{"compound": "w-GaN with a 180° domain wall on (112̄0)", "system": "(11-20) armchair IDB, εxx = εyy = -1% with z ∥ c", "method": "r²SCAN+rVV10", "remark": "this method missed its lab check", "expansion normal to the domain wall [pm]": 5}